When Cs2PbF6 (P-3m1) is calculated with r2SCAN meta-GGA, the mean atoms-in-molecules (AIM) charge on Cs is 0.94 e, the mean atoms-in-molecules (AIM) charge on Pb is 2.47 e and the mean atoms-in-molecules (AIM) charge on F is -0.72 e.

We ran r2SCAN meta-GGA on La2Ni3Sb4 (P-4m2) and found that its mean atoms-in-molecules (AIM) charge on La is 1.53 e, its mean atoms-in-molecules (AIM) charge on Ni is -0.36 e and its mean atoms-in-molecules (AIM) charge on Sb is -0.50 e.